Calculated properties

At the LDA level, Sn-substituted Pca2₁ Hf0.5Zr0.5O2, 6.25% of cation sites (unstressed, one Hf15Zr15Sn2O64 SQS, uniform polarization inversion, polar → tetragonal → reversed polar) (remark: not checked against measurements) shows a ΔEsw (switching barrier) of 53.7 meV per formula unit, a ΔE(reversed − initial), same dopant site occupancy of 1.0 meV per formula unit and a spontaneous polarisation along c, taken as half the switched charge of 55.3 μC/cm2.
According to HSE06 on r2SCAN+rVV10 geometries, wurtzite AlN co-doped with Mg (8.33% of cation sites) and Ti (8.33% of cation sites) (stress-free, single Al40Mg4Ti4N48 special quasirandom structure, lowest-barrier path found without constraints for polarization reversal in 48 formula units) (remark: not checked against measurements) has a ΔEsw (switching barrier) of 75.8 meV per formula unit.